{"formula": "Ti4InSiC2", "sg": "P-6m2", "xc": "HSE12s", "elastic tensor component C33 [GPa]": 324.9, "elastic tensor component C44 [GPa]": 125.9, "ν (Hill average)": 0.195, "longitudinal sound velocity vl (polycrystalline) [km s⁻¹]": 7.845, "transverse acoustic velocity vT in polycrystalline form [km s⁻¹]": 4.829, "θD from elastic constants [K]": 663.4}
{"formula": "EuNiCu2", "sg": "R3m", "xc": "hybrid DFT (HSE06)", "calculated bandgap energy [eV]": 0.00}